Calculated properties

formula; symmetry; theory; result
Rh4Ga21; Cmce; DFT-r2SCAN; V/N 16.7 Å³/atom
Pt5 Rh1 Sc4; C2/m, No. 12; DFT-r2SCAN; "Fermi-level DOS projected onto Sc 3d orbitals (per eV per Sc atom) 0.37; Fermi-level DOS projected onto Rh 4d orbitals (per eV per Rh atom) 0.40; Fermi-level DOS projected onto Pt 5d orbitals (per eV per Pt atom) 0.18"
Cu5 Ni6 Ta1; P2/m, No. 10; DFT-r2SCAN; V/N 11.4 Å³/atom
Hf2 Mn3 Si1; P6_3/mmc, No. 194; DFT-r2SCAN; V/N 15.1 Å³/atom
Al1 Rh2 V1; I4/mmm, No. 139; DFT-r2SCAN; "ħω_p 4.39 eV; root mean square (RMS) electron velocity on the Fermi surface 4.74 ×10⁵ m/s; ρ0λ product 13.3 ×10⁻¹⁶ Ω m²; minimum unscreened plasma frequency 2.56 eV; ħω_p (max) 6.68 eV; product of resistivity and electron mean free path along the most favourable axis 6.71 ×10⁻¹⁶ Ω m²"
Mn1 O6 Rh1 Te1; P-31c, No. 163; DFT-r2SCAN; mean Mn spin moment together with the spin it induces in its surroundings 3.99 Bohr magnetons
Ba3 Ir4 Sn16; I4/mmm, No. 139; DFT-r2SCAN; DOS at EF with SOC 0.48 per eV per atom
Ga1 Ru2 Y3; P4/mmm, No. 123; DFT-r2SCAN; "reflectance at 450 nm 45 %; reflectance at 550 nm 44 %; reflectance at 633 nm 53 %; reflectance at 650 nm 54 %"
C16H20N2O6; P-1, No. 2; DFT-HSE06; "theoretical smallest direct band-gap energy Eg,dir 4.42 eV; theoretical band gap with SOC 4.40 eV"
Ag3 S6 Sc2 Y1; C2/m, No. 12; DFT-r2SCAN; "Ag 4d PDOS per atom integrated over occupied states 9.8; DOS-weighted average of E − E_VBM over occupied Ag 4d states -3.23 eV; Y 4d PDOS per atom integrated over occupied states 1.8; Sc 3d PDOS per atom integrated over occupied states 1.6; S 3p PDOS per atom integrated over occupied states 4.9; DOS-weighted average of E − E_VBM over occupied S 3p states -2.59 eV"
Ca1 La5 Mg4; P4/mmm, No. 123; DFT-r2SCAN; "Fermi-level DOS projected onto Ca 3d orbitals (per eV per Ca atom) 0.34; Fermi-level DOS projected onto La 5d orbitals (per eV per La atom) 1.20; Fermi-level DOS projected onto La 4f orbitals (per eV per La atom) 0.11"
As1 O12 Pu3 Rb2; P1, No. 1; DFT-HSE06; theoretical smallest direct band-gap energy Eg,dir 2.18 eV
B1 W2; I4/mcm, No. 140; DFT-r2SCAN; "principal EFG component Vzz at the W site -14.2 ×10²¹ V/m²; EFG asymmetry parameter η at the W site 0.91; principal EFG component Vzz at the B site 1.15 ×10²¹ V/m²; EFG asymmetry parameter η at the B site 0.00; B NQCC (absolute value) 1.12 MHz; highest-frequency B NQR line 0.562 MHz"
Ni3 Sc2 Zr1; Cmmm, No. 65; DFT-r2SCAN; "G-modulus 45.1 GPa; modulus of elasticity 120 GPa; Poisson's ratio σ 0.33; calculated density 6.21 g cm⁻³; inverse volume compressibility 121 GPa; universal anisotropy index A^U 0.04"
Bi12 O20 Y1; I23, No. 197; DFT-r2SCAN; "Fermi-level DOS projected onto Y 4d orbitals (per eV per Y atom) 0.014; Fermi-level DOS projected onto Bi 6s orbitals (per eV per Bi atom) 0.17; Fermi-level DOS projected onto Bi 6p orbitals (per eV per Bi atom) 0.061; Fermi-level DOS projected onto O 2p orbitals (per eV per O atom) 0.46"
La2AuGe; P21/m; DFT-r2SCAN; DOS at EF with SOC 0.75 per eV per atom
O4 Pt1 Sn1; P2/m, No. 10; DFT-r2SCAN; valence-band separation Ev1 − Ev2 0.91 eV
ordered Mg0.5Cd0.5S; C2/m, No. 12; DFT-r2SCAN; "principal EFG component Vzz at the Mg site 0.111 ×10²¹ V/m²; EFG asymmetry parameter η at the Mg site 0.95; Mg NQCC (absolute value) 0.536 MHz; highest-frequency Mg NQR line 0.143 MHz; principal EFG component Vzz at the Cd site -0.64 ×10²¹ V/m²; EFG asymmetry parameter η at the Cd site 0.83"
Cs2UCl7; C2/c; r2SCAN+U; "average QTAIM atomic volume of Cs 39.1 Å^3; average QTAIM atomic volume of U 17.1 Å^3; average QTAIM atomic volume of Cl 33.2 Å^3"
hexagonal-diamond Ge; -; DFT-r2SCAN; "Ge 4s PDOS per atom integrated over occupied states 1.3; DOS-weighted average of E − E_VBM over occupied Ge 4s states -9.53 eV; Ge 4p PDOS per atom integrated over occupied states 2.7; DOS-weighted average of E − E_VBM over occupied Ge 4p states -3.99 eV"
ordered PdIn0.25Ga0.75; R3, No. 146; DFT-r2SCAN; "Pd 4d PDOS per atom integrated over occupied states 9.3; DOS-weighted average of E − EF over occupied Pd 4d states -3.33 eV; In 5s PDOS per atom integrated over occupied states 1.0; DOS-weighted average of E − EF over occupied In 5s states -6.25 eV; In 5p PDOS per atom integrated over occupied states 2.0; DOS-weighted average of E − EF over occupied In 5p states -3.91 eV"
Fe2 O7 Tl2; R-3m, No. 166; r2SCAN+U; "average QTAIM atomic volume of Tl 15.0 Å^3; average QTAIM atomic volume of Fe 7.0 Å^3; average QTAIM atomic volume of O 11.8 Å^3"
C3H5F5N2Ti; P-1, No. 2; r2SCAN+rVV10; "dNN(N–H) 1.02 Å; dNN(C–H) 1.07 Å; dNN(Ti–F) 1.81 Å; dNN(H–F) 1.84 Å"
C12H12B2N4; P2_1/c, No. 14; r2SCAN + spin-orbit coupling; "valence-band spin splitting 0.00 meV; valence-band spin-splitting constant 0.00 eV Å; conduction band spin-splitting energy 0.00 meV; spin-splitting parameter α of the conduction band 0.00 eV Å"
Ge1 Hf1 Pd5; P4/mmm, No. 123; DFT-r2SCAN; "elastic stiffness C11 244 GPa; elastic stiffness C12 151 GPa; elastic stiffness C13 136 GPa; elastic stiffness C33 256 GPa; elastic stiffness C44 76.0 GPa; elastic stiffness C66 86.5 GPa"
Ge3 La1 Rh6 Sb1; P-6m2, No. 187; DFT-r2SCAN; "CIELAB lightness L* 77; CIELAB red-green coordinate a* 0.00; yellowness (b*) 2; CIE 1976 a,b chroma 2"
Ca1 Mg3 Zn1; P2_1/m, No. 11; DFT-r2SCAN; "principal EFG component Vzz at the Ca site 1.51 ×10²¹ V/m²; EFG asymmetry parameter η at the Ca site 0.19; Ca NQCC (absolute value) 1.49 MHz; highest-frequency Ca NQR line 0.317 MHz; principal EFG component Vzz at the Zn site -1.20 ×10²¹ V/m²; EFG asymmetry parameter η at the Zn site 0.44"
Cs2 Ge1 P2; Ibam, No. 72; r2SCAN+rVV10 shifted to the HSE06 gap; "na(589 nm) 2.50; nb(589 nm) 2.55; refractive index nc at 589 nm 2.91"
Ba1 Hf1 O6 Sr1 Zr1; P2_1, No. 4; DFT-HSE06; theoretical band gap 5.20 eV
Au5 Mg4 Mn1; P4/mmm, No. 123; DFT-r2SCAN; "Fermi-level DOS projected onto Mn 3d orbitals (per eV per Mn atom) 0.33; Fermi-level DOS projected onto Au 5d orbitals (per eV per Au atom) 0.049"
Hf1 Si1 V1; Pnma, No. 62; DFT-r2SCAN; "CIELAB lightness L* 76; CIELAB red-green coordinate a* 1; yellowness (b*) 3; CIE 1976 a,b chroma 4"
Ge1 Ir1 Mn1; P-62m, No. 189; DFT-r2SCAN; "dNN(Ir–Ge) 2.45 Å; dNN(Mn–Ge) 2.67 Å"